r2SCAN+rVV10 run on In5Tl6AuCs8 (space group No. 15) finished: maximum directional lattice thermal conductivity at 300 K from the Boltzmann transport equation with r2SCAN = 0.21 W/m·K
r²SCAN run on Gd2O2Te (space group I4/mmm), temperature: 300 (remark: without scattering by spins) finished: maximum directional lattice thermal conductivity at 300 K from the Boltzmann transport equation with r2SCAN = 6.42 W/m·K, lattice contribution to the thermal conductivity at 300 K (directional average, single isotope per element, r2SCAN + BTE) = 4.98 W/m·K, lattice thermal conductivity κa at 300 K from r2SCAN BTE calculations = 6.42 W/m·K, κL along b at 300 K (r2SCAN, phonon BTE) = 6.42 W/m·K, c-axis phonon thermal conductivity κph at T = 300 K (Boltzmann transport equation, r²SCAN meta-GGA) = 1.97 W/m·K
r²SCAN run on BeB2O4 (space group No. 14) finished: maximum directional lattice thermal conductivity at 300 K from the Boltzmann transport equation with r2SCAN = 132.50 W/m·K
r²SCAN run on Zn2SeS (space group No. 115), temperature: 300 finished: maximum directional lattice thermal conductivity at 300 K from the Boltzmann transport equation with r2SCAN = 18.84 W/m·K, lattice contribution to the thermal conductivity at 300 K (directional average, single isotope per element, r2SCAN + BTE) = 19.11 W/m·K, Γ_4ph/Γ_total of heat-carrying phonons at 300 K (r2SCAN, BTE) = 13.8 %, phonon MFP at 50% of cumulative κL at 300 K from the Boltzmann transport equation with r2SCAN = 268.5 nm, lattice thermal conductivity κa at 300 K from r2SCAN BTE calculations = 18.84 W/m·K, κL along b at 300 K (r2SCAN, phonon BTE) = 18.84 W/m·K
r2SCAN+rVV10 run on SnGe2Te3 (space group No. 8) finished: maximum directional lattice thermal conductivity at 300 K from the Boltzmann transport equation with r2SCAN = 2.49 W/m·K
r²SCAN run on SnBaGe (space group No. 62), temperature: 300 finished: maximum directional lattice thermal conductivity at 300 K from the Boltzmann transport equation with r2SCAN = 0.95 W/m·K, lattice contribution to the thermal conductivity at 300 K (directional average, single isotope per element, r2SCAN + BTE) = 0.75 W/m·K, Γ_4ph/Γ_total of heat-carrying phonons at 300 K (r2SCAN, BTE) = 14.4 %, phonon MFP at 50% of cumulative κL at 300 K from the Boltzmann transport equation with r2SCAN = 14.3 nm, lattice thermal conductivity κa at 300 K from r2SCAN BTE calculations = 0.62 W/m·K, κL along b at 300 K (r2SCAN, phonon BTE) = 0.95 W/m·K
r²SCAN run on SnGa4O8 (space group No. 12) finished: maximum directional lattice thermal conductivity at 300 K from the Boltzmann transport equation with r2SCAN = 20.32 W/m·K
r2SCAN+rVV10 run on V2O5 (space group No. 62) finished: maximum directional lattice thermal conductivity at 300 K from the Boltzmann transport equation with r2SCAN = 7.51 W/m·K